- fluorinated w-ZnO(10-10) (11.9 F/nm²), top Zn atom (originally bonded to 4 F and 1 O) carrying 2 acac (the surface has 2 F fewer), surface area of 1.34 nm² per cell: r2SCAN+rVV10 (remark: crowded by its periodic images; the surface is metastable, as it has a lower form) Bader atomic charge of Zn 1.39 e, sum of the Bader charges of the ligands -1.16 e, outward displacement of the Zn atom 0.17 Å, minimum bond length of the Zn atom to the surface 1.93 Å, number of surface atoms still bonded to the Zn atom 2